a mean-field microkinetic model on optB88-vdW//rev-vdW-DF2 (worse than guessing on published processes) gives thermal ABC-type ALD of TaSi<sub>2</sub> (A = TaI<sub>5</sub>, B = Si<sub>2</sub>Cl<sub>6</sub>, C = H<sub>2</sub>) on Si-terminated TaSi<sub>2</sub>(10-12) (doses: 10 Pa for 2 s then 100 Pa for 10 s then 100 Pa for 10 s, with 5 s purges) (remark: this model missed its lab check; growth from the precursor alone may be false; etching; that may be false, as this functional puts deposition too far uphill; the amount may depend on the film's assumed reach) a net growth per cycle (GPC) of Si at 400 °C of -10 atoms/nm² and a net growth per cycle (GPC) of Ta at 400 °C of -5.0 atoms/nm². a mean-field microkinetic model on rev-vdW-DF2 (worse than guessing on published processes) gives thermal ALD of TiSi2 on Si-terminated C54-TiSi2(111) from Ti(C6H6)2, then Si2H6 (doses: 10 Pa for 2 s then 100 Pa for 10 s, with 5 s purges) (remark: this model missed its lab check; the model has no sink for the precursor's carbon, so any that stays limits growth; saturation is unsure, as dense layers rebuild the surface; no growth of TiSi2, with solid SiC favoured; that may be false, as this functional puts deposition too far uphill; the lack of growth may be false, as a ligand can't leave in the model) a net growth per cycle (GPC) of Si at 100 °C of 0.00 atoms/nm² and a net growth per cycle (GPC) of Ti at 100 °C of 0.00 atoms/nm². a mean-field microkinetic model on RPBE//rev-vdW-DF2 (worse than guessing on published processes) gives thermal ALD of WSi<sub>2</sub> on Si-terminated tetragonal WSi<sub>2</sub>(112) using WOF<sub>4</sub>, SiH<sub>4</sub> and H<sub>2</sub> in sequence (doses: 10 Pa for 2 s then 100 Pa for 10 s then 100 Pa for 10 s, with 5 s purges) (remark: this model missed its lab check; some by-products' volatility is assumed; saturation is unsure, as dense layers rebuild the surface; no growth of WSi2; that may be false, as this functional puts deposition too far uphill) a net growth per cycle (GPC) of Si at 100 °C of 0.00 atoms/nm², a net growth per cycle (GPC) of W at 100 °C of 0.00 atoms/nm², a net growth per cycle (GPC) of Si at 200 °C of 0.00 atoms/nm², a net growth per cycle (GPC) of W at 200 °C of 0.00 atoms/nm², a net growth per cycle (GPC) of Si at 300 °C of 0.00 atoms/nm² and a net growth per cycle (GPC) of W at 300 °C of 0.00 atoms/nm².